{"formula": "Rb2CoSe2", "sg": "Ibam", "case": "neutral Co interstitial, 30-atom cell, from the pure elements", "xc": "r²SCAN+rVV10", "remark": "not the ground state; doubtful: it includes the strain energy of another functional's geometry", "energy of formation [eV]": 1.9}
{"formula": "KCNSe", "sg": "P2₁/c", "xc": "DFT-HSE06", "unit cell dimension a [Å]": 4.609, "unit cell dimension b [Å]": 7.824, "cell length c [Å]": 12.09, "ρ [g/cc]": 2.220, "mean nearest-neighbour (NN) spacing [Å]": 1.745, "angle β between the conventional lattice vectors a and c [deg]": 98.62, "expt.": "density = 2.347 g/cm³"}
{"formula": "Al₄Fe₅Si", "sg": "P4/mmm", "case": "point defect Fe(Al)× (14-fold site), 40-atom supercell", "xc": "DFT-PBEsol", "remark": "doubtful", "mean density of states in a window of roughly ±0.4 eV centred on E_F [states/eV per atom]": 1.007, "spin polarization near the Fermi level [%]": -33.46, "total spin magnetic moment of the cell [Bohr magnetons]": 9.932, "maximum atom-resolved spin moment [Bohr magnetons]": 2.025}
{"formula": "Ti₄HfC₅", "sg": "R-3m", "case": "point defect Vac(C)× (site 3 of 3), 40-atom supercell", "xc": "r²SCAN+SOC", "mean density of states in a window of roughly ±0.4 eV centred on E_F [states/eV per atom]": 0.187}
{"formula": "NiTiHf₂", "sg": "P4/mmm", "case": "(110)-oriented surface, t_film = 8.8 Å", "xc": "DFT-HSE06", "workfunction [eV]": 3.8}
{"formula": "Ge2Si5C5", "sg": "P3m1", "case": "neutral Si interstitial, 48-atom cell", "xc": "GFN1-xTB (tight binding)", "mean density of states in a window of roughly ±0.4 eV centred on E_F [states/eV per atom]": 0.127}
{"formula": "Hf6ZnGa2", "sg": "P-62m", "case": "neutral Ga-on-Hf antisite (4-fold site), 27-atom cell, from the pure elements", "xc": "DFT-PBEsol", "energy of formation [eV]": -0.4}
{"formula": "AgMgCa₄", "sg": "P4/mmm", "case": "point defect Caᵢ×, 24-atom cell, chemical potentials of the pure elements", "xc": "DFT (LDA)", "remark": "doubtful: it includes the strain energy of another functional's geometry", "energy of formation [eV]": 1.5}
{"formula": "CuNb₂Ti", "sg": "P4mm", "xc": "DFT-r2SCAN", "mean density of states in a window of roughly ±0.2 eV centred on E_F [states/eV per atom]": 0.899, "avg. Fermi velocity v_F [10⁵ m/s]": 3.570}
{"formula": "HfLa₂O₅", "sg": "Cmcm", "case": "point defect Zr(La), 1 of 8 replaced", "xc": "DFT-PBEsol", "total spin magnetic moment of the cell [Bohr magnetons]": 0.946, "maximum atom-resolved spin moment [Bohr magnetons]": 0.036}
{"formula": "Co₃Fe₆Y₂Lu", "sg": "R-3m", "xc": "SevenNet-0 (machine-learned potential)", "G_Hill [GPa]": 34.54, "modulus of elasticity (Hill average) [GPa]": 92.54, "c11 [GPa]": 132.7, "c12 [GPa]": 69.40, "c13 [GPa]": 73.67, "c33 [GPa]": 173.6}
{"formula": "Ni₂RhRu", "sg": "I-4m2", "case": "(100)-oriented surface, t_film = 3.6 Å", "xc": "DFT-PBEsol", "workfunction [eV]": 5.2}
{"formula": "Sc₇YN₈", "sg": "Fm-3m", "case": "point defect Y(Sc)× (site 1 of 2), 32-atom cell, chemical potentials of the pure elements", "xc": "BEEF-vdW", "energy of formation [eV]": 0.7}
{"formula": "SrGeN₂", "sg": "P2₁/c", "case": "(001)-oriented surface, t_film = 13.1 Å", "xc": "DFT (LDA)", "computed E_g [eV]": 1.5}
{"formula": "Zn₂AgAu₂Ca", "sg": "P-3m1", "case": "point defect Li(Zn), 1 of 12 replaced", "xc": "r²SCAN+D3(BJ)-ATM", "substitution energy E_sub [eV]": -0.3}
{"formula": "Sc3MnAl3Si2", "sg": "P31m", "case": "neutral Sc vacancy, 27-atom cell", "xc": "DFT-PBEsol", "remark": "not the ground state", "mean density of states in a window of roughly ±0.4 eV centred on E_F [states/eV per atom]": 0.517, "spin polarization near the Fermi level [%]": -43.16, "maximum atom-resolved spin moment [Bohr magnetons]": 2.584}